Task: estimate the r2SCAN + T-matrix and Boltzmann transport result for a Mn_Al center in AlN (1 × 10^20 defects per cm^3, each with charge +2 and 2 unpaired electrons, no scattering by free carriers, mean over crystal directions) (remark: this method missed its lab check on dopants that give free carriers; the defect's scattering is probably a little low; leaves out scattering by the defect's spin or reorientation).
Answer: κ_lat at 300 K with the defect modeled as a pure force-constant perturbation 253 W m⁻¹ K⁻¹

Task: estimate the RPBE + dilute-defect thermodynamics result for AuAl₂ [Fm3̄m] (0.2 at% Al above stoichiometry) (remark: the same calculation in r2SCAN missed its lab check on diffusion in compounds).
Answer: sum of effective vacancy formation energy and migration energy for diffusion via Al vacancies at 300 °C 2.50 eV, sum of effective vacancy formation energy and migration energy for diffusion via Au vacancies at 300 °C 2.55 eV, effective activation energy for diffusion via the Al antisite-vacancy pair at 300 °C (formation + migration) 2.16 eV, effective activation energy for diffusion via the Au antisite-vacancy pair at 300 °C (formation + migration) 4.65 eV, effective activation energy for diffusion via the Al interstitial at 300 °C (formation + migration) 1.95 eV and effective activation energy for diffusion via the Au interstitial at 300 °C (formation + migration) 3.21 eV

Task: estimate the HSE06 on r2SCAN geometries result for a Zn atom (neighbours O at 1.89, 1.94 and 1.96 Å; nearest metal In at 2.97 Å; 1.82 Å from the defect) at an O vacancy (charge +1; the missing O was bonded to 2 In and 2 Zn; nearest metals In at 1.8 Å, Zn at 1.8 Å, Zn at 2.4 Å, In at 2.4 Å and Zn at 3.7 Å) in amorphous multicomponent oxide with In, Ga and Zn cations in a mole ratio of 2:1:3 (remark: a learned potential made the glass; it may ionize in a larger cell; this form is never the stable one in HSE06).
Answer: spin-up minus spin-down s-electron count in the atomic PAW sphere 0.018 electrons, on-site p spin magnetisation within the PAW radius 0.033 electrons and l = 2 spin population in the atom's PAW augmentation sphere 0.015 electrons

Task: estimate the rev-vdW-DF2 with HSE06 band edges result for a Hf_Cd center in wurtzite CdS (chemical potentials referenced to the elemental phases) (remark: not checked against measurements).
Answer: defect formation enthalpy with the Fermi energy at midgap -1.84 eV and stable charge state q at midgap E_F 2 e